First-principles data

Calculations on PaCo3 (space group Pm-3m) with DFT (r2SCAN) yield an enthalpy of formation of -0.1 eV/atom.